clean Mo(110) surface, MoO2Cl2 adsorbed on a full inhibitor layer of methoxytrimethylsilane (bound by SiMe3(OMe) → SiC4H11O* + ½ H2; 2.6 per nm²), less one molecule per cell,, lateral cell area: 1.54 nm² by transition-state theory on rev-vdW-DF2//r²SCAN+rVV10 (remark: not checked against measurements; with estimated vibrations) -> Arrhenius Ea for molecular desorption at 400 °C 4.91 eV, log10 k_des (k_des in s⁻¹) for desorption of the intact molecule at 250 °C -29.1, log10 k_des (k_des in s⁻¹) for desorption of the intact molecule at 400 °C -18.6, log10 k_des (k_des in s⁻¹) for desorption of the intact molecule at 550 °C -11.9